We ran SevenNet-l3i5 (machine-learned potential) on the Cu1 Rh8(110) surface (space group I4/mmm) (16.9-Å-thick slab) and found that its E_surf is 1.96 J m⁻².

When the Cd_Al defect in cubic Laves phase LaAl2 (space group Fd-3m) (1/32 substitution) is calculated with PBEsol, the electronic density of states near the Fermi level (within about 0.4 eV) is 0.581 states/eV per atom.

We ran PBEsol+DMFT on the neutral Va_S defect (next to 4 Co) in Co4 Ni1 S8 V1 (space group R3m) (28-atom simulation cell) and found that its largest long-lived d-shell local moment in the paramagnetic state is 1.707 μ_B and its maximum short-time (τ = 0) d-shell moment is 1.895 μ_B.

We ran r²SCAN on the (001) surface of orthorhombic CaZrO3 (space group Pnma) (8.3 Å film) and found that its valence band maximum below the vacuum level is 6.10 eV.

We ran r²SCAN+SOC on a neutral Au vacancy (10-fold site) in Au6Cu (space group P4/mmm) (28-atom cell) and found that its electronic density of states near the Fermi level (within about 0.4 eV) is 0.288 states/eV per atom.

We ran PBEsol on a slab cut parallel to the (11-20) plane of Ba2 Ge1 Pd1 (thickness ≈ 9 Å, indices referred to the ordered cell, Ni substituted for the outermost Pd) and found that its mean nearest-neighbour distance is 2.748 angstrom, its geometric thickness (center to center of the outermost atoms) is 6.736 angstrom and its substituent–host NN distance in the slab is 2.330 angstrom.

When Ag1 Bi1 In1 (space group F-43m) is calculated with LDA, the calculated band gap is 0.00 eV.

When the Mn_Cr defect in C15 TaCr2 (1/16 substitution) is calculated with HISS+SOC, the electronic density of states near the Fermi level (within about 0.4 eV) is 0.541 states/eV per atom.

When ordered Y2Si0.5Ge0.5S (space group I-4m2) is calculated with MACE-MPA-0 (machine-learned potential), the C44 is 28.02 GPa, the Poisson's ratio ν_H in the Hill approximation is 0.247, the isotropic aggregate V_P is 5.434 km/s, the polycrystalline transverse sound velocity is 3.148 km/s and the Debye temperature derived from elastic moduli is 363.6 K.

We ran r²SCAN on the neutral Pd_Au defect in Au1 Pd4 Pt3 (space group C2/m) (32-atom simulation cell) and found that its electronic density of states near the Fermi level (within about 0.4 eV) is 1.486 states/eV per atom.

When a (10-10)-oriented surface of kotulskite (PdTe) (3.6-Å-thick slab) is calculated with r²SCAN, the work function is 4.83 eV.

When Cr1 Cs4 S3 Se1 (space group Cm) is calculated with HSE06, the mean atomic volume is 38.6 Å³/atom.

We ran r²SCAN on the N_O defect in Ba2 O6 Re1 Yb1 (space group Fm-3m) (1/24 substitution) (remark: doubtful: the run may have ended in a false, metastable or unconverged electronic or spin state) and found that its electronic density of states near the Fermi level (within about 0.4 eV) is 0.934 states/eV per atom.

We ran PBEsol on the (010) surface of AgH3NBr (space group P21/m) (14.8 Å film) and found that its calculated band gap is 2.42 eV.

When Pd3 S2 Sn2 (space group I2_13) is calculated with PBEsol, the electronic density of states near the Fermi level (within about 0.4 eV) is 0.371 states/eV per atom.

When the (110) surface of Y4TaN5 (space group I4) (5.3 Å film) is calculated with r²SCAN, the electronic density of states near the Fermi level (within about 0.2 eV) is 0.508 states/eV per atom.